r2SCAN on r2SCAN+rVV10 geometries predicts that a surface N atom (bonded to 2 Al, and to Ti of the adsorbate; 0.3 Å above the adsorbate-free surface's top heavy atom) beside the adsorbed product of the step TiCl4 → TiCl3* + Cl* on clean AlN(101̄0) surface (θ = 1.08 nm⁻²) (remark: the product may have lower forms) has a ground-state QTAIM charge of N of -1.76 e and a Bader charge of N with the core hole (hole charge included) of -1.43 e.

r2SCAN on r2SCAN+rVV10 geometries predicts that a surface N atom (bonded to 3 Ti, and to Si of the adsorbate; 0.1 Å above the adsorbate-free surface's top heavy atom) beside the adsorbed product of the step N-H* + SiH2(NEt2)2 → N-SiH2(NEt2)* + HNEt2 on TiN(111), with a full layer of NH in the places of the next N (coverage 1.08 per nm²) (remark: an idealized termination; the product may have lower forms) has a ground-state QTAIM charge of N of -1.88 e and a Bader charge of N with the core hole (hole charge included) of -1.54 e.

r2SCAN on r2SCAN+rVV10 geometries predicts that an N atom (in a molecule with no bond to the surface; bonded to H, C and N; donating an H bond to O) of intact adsorbed 1,2,4-triazole on Si(100)-(2×1), with one OH and one H on each dimer, and every OH on the same side of the row (coverage 0.85 per nm²) (remark: the surface is metastable, as it has a lower form) has a ground-state QTAIM charge of N of -0.94 e, a Bader charge of N with the core hole (hole charge included) of -0.98 e and a Bader electrons gained by the adsorbate upon core-hole creation (overestimates the charge transfer) of 0.11.

r2SCAN on r2SCAN+rVV10 geometries gives an N atom (in C4H11N2Sb; bonded to 2 C and Sb) of the adsorbed product of the step O-Sb(NMe2)2* + H → O-Sb(NMe2)(NMeCH2)* + H2 (earlier: Sb(NMe2)3 binds at O-H and loses NMe2 as HNMe2) on α-cristobalite SiO2(101) with 4.9 single silanols per nm² (coverage 0.61 per nm²) (remark: the product may have lower forms) a ground-state QTAIM charge of N of -1.39 e.

r2SCAN on r2SCAN+rVV10 geometries predicts that a surface N atom (bonded to 2 H and 2 Si; donating 2 H bonds to O; 1.3 Å below the adsorbate-free surface's top heavy atom) beside intact adsorbed WF6 on β-Si₃N₄(0001) termination carrying 6.0 OH + 6.0 NH per nm² (θ = 0.67 nm⁻²) (remark: the surface is metastable, as it has a lower form; a bond of the surface opens) has a ground-state QTAIM charge of N of -1.80 e and a Bader charge of N with the core hole (hole charge included) of -1.54 e.

r2SCAN predicts that the Al-Be pair (AlB–BeB) in hexagonal BN (using measured cell parameters, net charge -1) has a mean QTAIM charge q(N) of 2 atoms 2.7 Å from the centre of the defect of -2.27 e, a q_Bader(B) for one atom 2.8 Å from the defect center of 2.22 e, a mean QTAIM charge q(N) of 2 atoms 2.8 Å from the centre of the defect of -2.22 e, a q_Bader(B) for one atom 3.1 Å from the defect center of 2.22 e, a q_Bader(N) for one atom 3.2 Å from the defect center of -2.22 e and a q_Bader(B) for one atom 3.6 Å from the defect center of 2.21 e.

r2SCAN on r2SCAN+rVV10 geometries predicts that an N atom (bonded to C and N, and to Co of the surface) of intact adsorbed 1,2,4-triazole on clean (0001) surface of cobalt (θ = 1.19 nm⁻²) has a ground-state QTAIM charge of N of -0.78 e, a Bader charge of N with the core hole (hole charge included) of -0.84 e and a Bader electrons gained by the adsorbate upon core-hole creation (overestimates the charge transfer) of 0.74.

r2SCAN on r2SCAN+rVV10 geometries gives an N atom (in C8H24N4Ta; bonded to 2 C and Ta, and to Hf of the surface) of the adsorbed product of the step O-H* + Ta(NMe2)5 → O-Ta(NMe2)4* + HNMe2 on amorphous HfO2 with 6.7 OH per nm² (coverage 0.84 per nm²) (remark: one small patch, and a learned potential made the glass; the product may have lower forms) a ground-state QTAIM charge of N of -1.27 e, a Bader charge of N with the core hole (hole charge included) of -1.21 e and a Bader electrons gained by the adsorbate upon core-hole creation (overestimates the charge transfer) of 0.18.